Calculated properties

We ran MS-PBEl on the neutral Mg vacancy in BaMg2InGa (#107) (25-atom supercell, referenced to the pure elements) (remark: doubtful: it includes the strain energy of another functional's geometry) and found that its formation energy is 1.51 eV. We ran HSE on the (100) surface of FeCoPtNi (I-4m2) (3.7 Å film) and found that its largest spin moment on one atom is 3.504 μB. When the neutral Au vacancy (7-fold site) in Au4In2Sb (#11) (28-atom supercell) is calculated with HSE, the density of states within about 0.4 eV of the Fermi level is 0.349 states/eV per atom. We ran BLYP on a Mg3RhCu2In3(10-10) slab (#189) (13.1 Å thick layer) (remark: doubtful) and found that its density of states within about 0.2 eV of the Fermi level is 0.373 states/eV per atom. When Ni2AgSn (#40) is calculated with PET-OMat-S (machine-learned potential), the shear modulus (Hill average) is 32.03 GPa, the Young's modulus (Hill average) is 88.68 GPa, the Poisson's ratio (Hill average) is 0.384, the longitudinal speed of sound in a polycrystal is 4.220 km/s, the transverse speed of sound in a polycrystal is 1.830 km/s and the elastic Debye temperature is 249.9 K. We ran HSE on aluminum tetraoxycarbide (Al4CO4) (#36) and found that its calculated widest gap near the Fermi level is 5.151 eV and its calculated gap between filled and empty levels is 5.151 eV. When Ta2O5 (phase not stated) is measured, the refractive index is 2.24 (single crystal, at 514.5 nm). When tantala (Ta2O5) (#12) is calculated with HSE06+BSE, the binding energy of the lowest direct exciton is 0.773 eV, the energy of the lowest bright exciton is 4.105 eV and the refractive index at 589 nm with excitons is 2.070. We ran TM on Ta4Pt (#87) and found that its density of states within about 0.2 eV of the Fermi level is 0.740 states/eV per atom. When CaMnFeSi2 (#119) is calculated with v2-sregTM, the density of states within about 0.2 eV of the Fermi level is 0.404 states/eV per atom, the spin polarisation near the Fermi level is -10.32 % and the largest spin moment on one atom is 2.331 μB. We ran SevenNet-0 (machine-learned potential) on ordered Hf0.5Zr0.5Se0.5S0.5Te (#12) (remark: doubtful: it includes the strain energy of another functional's geometry) and found that its energy of mixing from HfZrSe2Te2 and HfZrS2Te2 in the P-3m1 structure is 1.242 meV/atom. When TaTiMoPt (#139) is calculated with OFR2 (remark: doubtful: it includes the strain energy of another functional's geometry), the energy of mixing from Ti2MoPt and Ta2MoPt in the P4/mmm structure is -22.03 meV/atom. We ran HSE on Fr2GeAs2 (#72) and found that its calculated smallest direct gap is 1.534 eV. We ran MEAM (force field) on a PdNi2(10-10) slab (#164) (9.0 Å thick layer) and found that its surface energy is 1.60 J/m2. When Sc3P2 (#62) is calculated with WC (remark: doubtful: it includes the strain energy of another functional's geometry), the formation energy is -1.38 eV/atom. When undoped BaZrO3 (cubic perovskite, Pm-3m) is measured, the band gap is 5.3 eV. We ran DD-RSH-CAM on a Bi substitutional on Ba in cubic BZO (on 1 of 8 sublattice sites) (remark: doubtful: the run may have ended in a false, metastable or unconverged electronic or spin state) and found that its calculated widest gap near the Fermi level is 5.517 eV, its calculated gap between filled and empty levels is 0.000 eV, its net spin moment of the cell is 0.250 μB and its largest spin moment on one atom is 0.059 μB. When an In substitutional on Pb in AgPb2ClBr4 (#12) (on 1 of 6 sublattice sites) is calculated with GGA-PBEsol, the substitution energy is 1.15 eV. We ran GGA-PBEsol on the neutral S vacancy in a sheet of AlSCl (36-atom supercell, referenced to the pure elements) and found that its formation energy is 3.93 eV. We ran PET-OMAD-S (machine-learned potential) on the (10-11) surface of HfZr2 (P6/mmm) (10.0 Å film) and found that its surface energy is 1.73 J/m2. When Sc substituting for Y (site 2 of 2) in Y6As5S (C2/m) (1 in 18) is calculated with SevenNet-0 (machine-learned potential), the substitution energy is 0.44 eV. We ran HSE03 on a free-standing 2D crystal of ZrSSe (remark: doubtful) and found that its ionization energy is 6.13 eV. When an ordered Sr0.5Ca0.5AuZn(11-20) slab (#164) (4.5 Å thick layer) is calculated with GGA-PBEsol, the calculated band gap is 0.00 eV. We ran GGA-PBEsol on ordered Mg0.5Zn0.5Te (#31) and found that its formation energy is -0.60 eV/atom. When the (001) surface of potassium tetrachloroferrate(III) (KFeCl4) (#14) (4.9 Å thick layer) is calculated with HSE, the net magnetic moment is 0.83 μB/atom. When an Ag2SnSe3(010) slab (#36) (11.0 Å thick layer) is calculated with LDA, the electron affinity is 5.13 eV. When Nb6Mn5Ru (#71) is calculated with HSEsol, the density of states within about 0.4 eV of the Fermi level is 0.304 states/eV per atom. We ran PET-MAD-S 1.6 (machine-learned potential) on a neutral Al vacancy (site 1 of 4) in Al (P31m) (54-atom cell, from the pure elements) and found that its formation energy is 0.61 eV. When TiPt3Te8 (#164) is calculated with optB86b-vdW, the density of states within about 0.4 eV of the Fermi level is 0.512 states/eV per atom. We ran r²SCAN on a neutral Pt vacancy (13-fold site) in SrPt4B (P6/mmm) (36-atom cell) and found that its largest shift of a host atom is 0.175 Å. When the (001) surface of CrAu8Ag2 (P-1) (7.6 Å film) is calculated with r²SCAN (remark: not the ground state), the work function is 4.75 eV. As measured, undoped CdSe (sphalerite, F-43m) has a band gap of 1.7 eV (300 K, direct). We ran r2SCAN0 on a Mg substitutional on Cd in sphalerite-type cadmium selenide (on 1 of 16 sublattice sites) and found that its calculated widest gap near the Fermi level is 2.547 eV and its calculated gap between filled and empty levels is 2.547 eV. We ran GFN1-xTB (tight binding) on Si5C (Cm) and found that its density of states within about 0.4 eV of the Fermi level is 0.074 states/eV per atom. We ran GGA-PBEsol on a Se substitutional on S (site 1 of 2) in copper barium tin sulfide (BaCu2SnS4) (#152) (on 1 of 12 sublattice sites) and found that its substitution energy is 0.28 eV.